Crystal  Symmetry  System  Functional  Remark  Highest phonon wavenumber at q = 0 (without LO–TO splitting) [cm-1]
Ir4Ga4AlB  C2/m  -  r2SCAN meta-GGA  without LO-TO splitting  712
ordered In0.5Ga0.5N  P3m1, No. 156  -2% [0001] uniaxial strain  PET-OMAD-S (machine-learned potential)  without LO-TO splitting  651
Ga3O8ScZn2  R-3m, No. 166  -  SevenNet-0 (machine-learned potential)  without LO-TO splitting  640
Pd3Ti2  C2/m, No. 12  -  EAM (force field)  without LO-TO splitting  267
GeInS3  C2/m, No. 12  -  rVV10  without LO-TO splitting  395
Ge3S5Se  Cm, No. 8  -  rVV10  without LO-TO splitting  350
AlCuTa  Imma, No. 74  -  EAM (force field)  doubtful: it relaxed to a cell whose proportions differ from the given one's by over 8%; without LO-TO splitting  445
ordered ZrSe1.5Te0.5  P3m1, No. 156  -  r2SCAN+D3(BJ)  without LO-TO splitting  256
Al2GeSe  I-42d, No. 122  -  PET-OMAD-S (machine-learned potential)  without LO-TO splitting  389
TiRhCu2  I4/mmm  -  HSE06 hybrid DFT  doubtful: differences from other cells or methods may come from unequal k-meshes, smearings or other settings; without LO-TO splitting  251
ordered PbSe0.8Te0.2  R-3m, No. 166  at a pressure of 4 GPa  DFT (PBEsol)  without LO-TO splitting  158
NiP3Si2  Imm2, No. 44  -  r2SCAN meta-GGA  without LO-TO splitting  518
IrTa2  I4/mmm, No. 139  lattice fixed to that of Zr2Ir  DFT (PBEsol)  without LO-TO splitting  125
In5P4Sb  I-4m2  -2% biaxial strain in the (001) plane  PET-OMAD-S (machine-learned potential)  without LO-TO splitting  325
Co4Ge4NbTa3  P-43m, No. 215  under uniaxial strain of +1% in the [110] direction, other dimensions fixed  DFT (PBEsol)  without LO-TO splitting  315
Zr2Mg  I4/mmm  -  HSE06 hybrid DFT  without LO-TO splitting  218
Pt3Se4Te2  P3m1, No. 156  -0.8% [11-20] uniaxial strain  r2SCAN+D3(BJ)  without LO-TO splitting  219
AlAs3In3P  R3m, No. 160  +1.5% [1-100] uniaxial strain  HSE06 hybrid DFT  without LO-TO splitting  365
AsMgO3  R-3, No. 148  -  r2SCAN meta-GGA  without LO-TO splitting  690
SnCdHg3S5  R3m  -  HSE06 hybrid DFT  without LO-TO splitting  280
Mg2Ta2Ti  I4/mmm, No. 139  -  HSE06 hybrid DFT  without LO-TO splitting  246
BrFIIn  R3m, No. 160  -  BEEF-vdW  without LO-TO splitting  239
As2Ga3N  P3m1, No. 156  -  PET-OMat-S (machine-learned potential)  without LO-TO splitting  573
AgGaTe2  I-42d, No. 122  +3% equibiaxial strain in (110)  PET-OMat-S (machine-learned potential)  without LO-TO splitting  182